DFT results

formula  symmetry  functional  zz component of the Li electric-field-gradient tensor in its principal axis system [×10²¹ V/m²]  quadrupole asymmetry parameter for lithium  magnitude of e²qQ/h at the Li site [MHz]  highest ν_NQR(Li) [MHz]  zz component of the Ag electric-field-gradient tensor in its principal axis system [×10²¹ V/m²]  quadrupole asymmetry parameter for silver
Li₂AgCuS₂  Ibam, No. 72  r2SCAN meta-GGA  -0.036  0.32  0.035  0.018  1.37  0.13